First-principles data

We ran LAK ΔSCF on r2SCAN geometries on the metal atom (of those within 4 Å) whose 1s level changes most at interstitial H (charge +1) in In-Ga-Zn oxide (amorphous, 1:3:2 metal atomic ratio) (remark: not checked against measurements; a learned potential made the glass) and found that its Ga 2p XPS BE shift variability between sites where the probed atom is Ga (1 SD, n = 8) is 0.24 eV and its Zn 2p XPS BE shift variability between sites where the probed atom is Zn (1 SD, n = 10) is 0.35 eV. We ran r2SCAN+rVV10//rev-vdW-DF2 on the reaction Al(CH3)2* → Al(CH3)* + CH3* on Al-terminated Al3Ti(110) (remark: the same calculation in rev-vdW-DF2 missed its lab check; no saddle, as the path falls straight to the products; the top lies below the separated reactants or products) and found that its activation energy along the proposed path, from the adsorbed reactant is 0.00 eV. When the band of the bend of OH bonded to three Al (the higher in wavenumber of 2 such; 5 modes per cell) on hydroxylated α-Al2O3(1-102), with 4.1 terminal OH and 4.1 bridging OH per nm² (1.2 nm² cell) is calculated with r2SCAN+rVV10 (remark: such values missed their lab check in r2SCAN+rVV10), the intensity-weighted average harmonic wavenumber is 1239 cm^-1 and the harmonic vibrational frequency upon H-to-D isotopic substitution is 912 cm^-1. We ran HSE06 ΔSCF on r2SCAN geometries on the O atom (of those within 4 Å) whose 1s level changes most at an O vacancy holding one H (charge +1) in a-InGaO (In:Ga = 3:1) (remark: not checked against measurements; a learned potential made the glass; some sites include a lasting rearrangement of the glass) and found that its 1σ width of the O 1s core-level shift (CLS) distribution for 12 sites is 0.33 eV. When a C atom (in C5H9O2; bonded to 2 C and O) of reacted acetylacetone (enol) (turned into C5H9O2 (with H from the slab, on Si)) on Si(110), with one H on each top Si atom (coverage 0.80 per nm²) is calculated with r2SCAN ΔSCF on r2SCAN+rVV10 geometries (remark: other products may be lower), the C 1s XPS peak position on a binding-energy scale zeroed at the adsorbate-free surface's vacuum level and calibrated with one measured line is 290.98 eV. We ran RPBE ΔSCF on r2SCAN+rVV10 geometries on an O atom (in C8H8O2Ru; bonded to C, and to Ru of the surface; one of 2 alike) of reacted tricarbonyl(1,3-cyclohexadiene)ruthenium (split into C8H8O2Ru (on Ru) and CO (on Ru)) on bare Ru(0001) (coverage 0.99 per nm²) (remark: its lab check passed, but had no case like this; other products may be lower) and found that its O 1s core-level binding energy relative to E_F (calibrated against one experimental peak) is 530.73 eV. We ran r²SCAN on an In atom (bonded to 6 O; to 5 O without the defect; 2.41 Å from the defect) at interstitial H (charge +1; as a hydroxyl; nearest metals In at 2.4 Å, In at 2.6 Å, Ga at 2.7 Å, In at 3.1 Å and In at 3.3 Å) in In-Ga-Zn oxide (amorphous, 2:2:1 metal atomic ratio) (remark: such values missed their lab check, which had only other elements; a learned potential made the glass; includes a lasting rearrangement of the glass) and found that its ¹¹⁵In NMR quadrupolar coupling parameter C_Q is -123 MHz and its electric-field-gradient (EFG) asymmetry η is 0.82. When a freestanding 1.07 nm thick membrane with (100) surface orientation, made of cubic Cu in Fm-3m (6-atomic-layer slab, ordered O adsorption on the top side at a coverage of 7.8 × 10¹⁴ atoms/cm²) is calculated with PBEsol on rescaled r2SCAN geometries (remark: not checked against measurements), the [E(slab + n O) − E(slab) − (n/2) E(O2)]/n without ZPE is -1.98 eV. We ran RPBE on rescaled rev-vdW-DF2 geometries on substitutional Zr at a top-layer Si site of the Si-terminated CoSi2(111) surface (remark: the same calculation in rev-vdW-DF2 missed its lab check on pure metals; the thin clean slab is slightly more stable with its upper planes slid) and found that its substitution energy E_sub (Zr on the Si site, elemental solid reference states) is 0.04 eV and its segregation energy E_seg with respect to the same type of site at a depth of 6.1 Å (negative if this site is favoured) is -0.45 eV. We ran DFT-LDA on rutile TiO2 codoped with 2 In_Ti and 2 Sb_Ti per 8 f.u. (lowest arrangement found, stress-free, space group Cmmm, the ideal rutile cell's axes a ≤ b) (remark: the same calculation in PBEsol on the r2SCAN+rVV10 structure missed its lab check) and found that its ion-clamped dielectric constant in the a direction is 5.45, its high-frequency dielectric constant along b is 5.45 and its electronic (ion-clamped) permittivity along c is 6.49. We ran rev-vdW-DF2 on AlH2(N(CH3)3) on the Al/Sc termination of Al3Sc(111) (remark: this method missed its lab check) and found that its formation energy relative to Al(s), CH4(g), NH3(g) and H2(g) is 1.07 eV. We ran PBEsol at r2SCAN's lattice on fluorine at an interstitial site (F_i) in wurtzite GaN in P63mc (charge -1, C3v symmetry, local vibrational mode: the 3rd highest of 4 found about its light atoms, 2-fold degenerate, in a phonon gap) (remark: its lab check passed, but had no case like this; further local modes may be missing) and found that its harmonic vibrational frequency is 394 cm^-1.